Task: estimate the rev-vdW-DF2 result for the reaction Ir(acac)* + O* → Ir(CH3C(O)CHC(CH2)O)* + OH* on Ir(100) (acac: acetylacetonate) (remark: this method missed its lab check).
Answer: Ea relative to separately adsorbed reactants 0.95 eV